DFT results

Ti2Ga2N (space group P-3m1, trigonal) by r²SCAN → crystallographic density Dx 6.10 g/cm3, ΔE vs. competing phases 118 meV per atom, energy of cohesion 4.93 eV/atom, DOS at the Fermi level 0.42 per eV per atom
Sr2MgGe2O7 (space group P-421m, tetragonal) by r²SCAN → crystallographic density Dx 4.27 g/cm3, ΔE vs. competing phases -10 meV per atom, energy of cohesion 5.36 eV/atom
PdAgGa2 (space group P21, monoclinic) by r²SCAN → crystallographic density Dx 9.24 g/cm3, ΔE vs. competing phases 57 meV per atom, energy of cohesion 3.45 eV/atom, DOS at the Fermi level 0.31 per eV per atom
Sc2RhO5 (space group P-3c1, trigonal) by r²SCAN → crystallographic density Dx 5.14 g/cm3, ΔE vs. competing phases 120 meV per atom, energy of cohesion 6.11 eV/atom, DOS at the Fermi level 0.16 per eV per atom
GeSi3 (space group C2221, orthorhombic) by r²SCAN → crystallographic density Dx 3.14 g/cm3, ΔE vs. competing phases 6 meV per atom, energy of cohesion 4.47 eV/atom
K4Ti2ZnAs4 (space group P-42m) by r²SCAN → crystallographic density Dx 3.44 g/cm3, ΔE vs. competing phases 123 meV per atom, energy of cohesion 2.98 eV/atom
Nb3MnP4 (space group P-6m2, hexagonal) by r2SCAN+rVV10 → crystallographic density Dx 6.09 g/cm3, energy of cohesion 5.68 eV/atom, DOS at the Fermi level 0.193 per eV per atom
SrLa2MnO6 (space group Cc, monoclinic) by r2SCAN+U → crystallographic density Dx 5.86 g/cm3, ΔE vs. competing phases 58 meV per atom
InHfSbS5 (space group P21/m) by r2SCAN+rVV10 → crystallographic density Dx 5.07 g/cm3, ΔE vs. competing phases 18 meV per atom, energy of cohesion 4.45 eV/atom
Ti2Mn2FeSn (space group P-3m1) by r²SCAN → crystallographic density Dx 6.89 g/cm3, energy of cohesion 4.13 eV/atom, DOS at the Fermi level 0.924 per eV per atom
Ni2·H2O (space group Pc, monoclinic) by r2SCAN+rVV10 → crystallographic density Dx 5.44 g/cm3, ΔE vs. competing phases 75 meV per atom, energy of cohesion 4.03 eV/atom, DOS at the Fermi level 0.43 per eV per atom
SnV2O5 (space group P21/c, monoclinic) by r2SCAN+U+rVV10 → crystallographic density Dx 5.81 g/cm3, ΔE vs. competing phases 33 meV per atom
BiPd2ZrS6 (space group P-1, triclinic) by r2SCAN+rVV10 → crystallographic density Dx 5.18 g/cm3, ΔE vs. competing phases 83 meV per atom, energy of cohesion 4.36 eV/atom
MgSnP2 (space group Pca21, orthorhombic) by r²SCAN → crystallographic density Dx 3.41 g/cm3, ΔE vs. competing phases -8 meV per atom, energy of cohesion 3.35 eV/atom
FeAl2B2 (space group P4/mbm, tetragonal) by r²SCAN → crystallographic density Dx 4.58 g/cm3, ΔE vs. competing phases 68 meV per atom, energy of cohesion 4.97 eV/atom, DOS at the Fermi level 0.30 per eV per atom
Li3In2Se4F (space group Cm) by r²SCAN → crystallographic density Dx 4.15 g/cm3, ΔE vs. competing phases 48 meV per atom, energy of cohesion 3.48 eV/atom
GaAlS3 (space group I41/amd, tetragonal), no spin by r2SCAN+rVV10 → crystallographic density Dx 3.39 g/cm3, energy of cohesion 4.17 eV/atom
AgMnSbO4F2 (space group P-1, triclinic) by r2SCAN+U+rVV10 → crystallographic density Dx 6.07 g/cm3, ΔE vs. competing phases 32 meV per atom
TlInSiF6 (space group Fm-3m, cubic) by r2SCAN+rVV10 → crystallographic density Dx 5.27 g/cm3
NaCoTaO4 (space group P21/c) by r2SCAN+U → crystallographic density Dx 6.93 g/cm3, ΔE vs. competing phases 40 meV per atom
Sc3B4C (space group C2/m, monoclinic) by r²SCAN → crystallographic density Dx 3.73 g/cm3, ΔE vs. competing phases 41 meV per atom, energy of cohesion 6.34 eV/atom, DOS at the Fermi level 0.30 per eV per atom
YMn2Al2 (space group I4/mmm, tetragonal) by r²SCAN → crystallographic density Dx 4.39 g/cm3, ΔE vs. competing phases 88 meV per atom, energy of cohesion 3.84 eV/atom, DOS at the Fermi level 0.52 per eV per atom
Sr2MgO2(SO4) (space group Pca21, orthorhombic) by r²SCAN → crystallographic density Dx 3.73 g/cm3, ΔE vs. competing phases 72 meV per atom, energy of cohesion 5.10 eV/atom
Mo2PdCu (space group Pmma, orthorhombic) by r²SCAN → crystallographic density Dx 10.32 g/cm3, ΔE vs. competing phases 28 meV per atom, energy of cohesion 4.85 eV/atom, DOS at the Fermi level 0.50 per eV per atom
TlAgHg2Te4 (space group I-42m, tetragonal) by r2SCAN+rVV10 → crystallographic density Dx 7.33 g/cm3, ΔE vs. competing phases 36 meV per atom, energy of cohesion 2.27 eV/atom, DOS at the Fermi level 0.00 per eV per atom
La3Ag3Al2 (space group P4/mmm, tetragonal) by r²SCAN → crystallographic density Dx 6.62 g/cm3, ΔE vs. competing phases 144 meV per atom, energy of cohesion 3.70 eV/atom, DOS at the Fermi level 0.41 per eV per atom
La3MoAs5 (space group P21/m, monoclinic) by r2SCAN+rVV10 → crystallographic density Dx 6.58 g/cm3, ΔE vs. competing phases 226 meV per atom, energy of cohesion 4.87 eV/atom, DOS at the Fermi level 0.58 per eV per atom
orthorhombic antiperovskite Ca3SiO (space group Pnma, orthorhombic) by r²SCAN → crystallographic density Dx 2.63 g/cm3, ΔE vs. competing phases -26 meV per atom, energy of cohesion 4.39 eV/atom
Zn2InAlS5 (space group P31m) by optB86b-vdW → crystallographic density Dx 3.91 g/cm3
MoSe (space group C2/m, monoclinic), no spin by r2SCAN+rVV10 → crystallographic density Dx 6.98 g/cm3, energy of cohesion 4.60 eV/atom, DOS at the Fermi level 0.392 per eV per atom
CrIrO6 (space group R-3, rhombohedral) by r²SCAN → crystallographic density Dx 6.74 g/cm3, ΔE vs. competing phases 243 meV per atom, energy of cohesion 4.41 eV/atom, DOS at the Fermi level 0.67 per eV per atom
MgAu2S2 (space group I41/amd) by r2SCAN+rVV10 → crystallographic density Dx 7.85 g/cm3, ΔE vs. competing phases 261 meV per atom, energy of cohesion 3.57 eV/atom